DFT results

Hf2PtTa3 (R-3m, rhombohedral)
functional: hybrid DFT (HSE06)
lowest optical phonon frequency at Γ (imaginary shown as negative): 82.53 cm^-1

Au2GeSe3 (Cc, monoclinic)
functional: hybrid DFT (HSE06)
theoretical bandgap: 1.49 eV

NVZr2 (Immm, orthorhombic)
functional: hybrid DFT (HSE06)
theoretical bandgap: 0.00 eV

PdW3 (Pm-3n, cubic)
functional: PET-OMat-S (machine-learned potential)
bulk elastic modulus: 259 GPa

KLi2As (R3m)
functional: DFT (LDA)
mean atomic volume: 23.9 Å³/atom

GaIn3Sb4 (R-3m, rhombohedral)
functional: DFT-PBEsol
theoretical bandgap: 0.00 eV

B2 CuSc (Pm-3m, cubic)
functional: DFT-PBEsol
bulk elastic modulus: 98 GPa

In2O3S3Si2 (P1, triclinic)
functional: DFT-PBEsol
lowest optical phonon frequency at Γ (imaginary shown as negative): 58.57 cm^-1
mean clamped-ion dielectric constant: 6.138
n∞ (orientational average): 2.478

Au3In (Pmm2, orthorhombic)
functional: hybrid DFT (HSE06)
theoretical bandgap: 0.00 eV

HfO6Sc2Sr (R-3, rhombohedral)
functional: MACE-MPA-0 (machine-learned potential)
elastic tensor component C44: 26.74 GPa
Poisson's ratio from the Hill-averaged bulk and shear moduli: 0.265
aggregate compressional wave velocity VP: 5.697 km/s
speed of sound (shear waves, polycrystal): 3.224 km/s
θD from the mean sound velocity: 429.5 K

AlInPSb (R3m, rhombohedral), uniaxial strain ∥ [1-100]: -1.2%
functional: MACE-MPA-0 (machine-learned potential)
remark: without LO-TO splitting
highest phonon wavenumber at q = 0 (without LO–TO splitting): 406 cm^-1

CaCo2SbSi (I4mm, tetragonal)
functional: DFT (r2SCAN)
mean atomic volume: 17.0 Å³/atom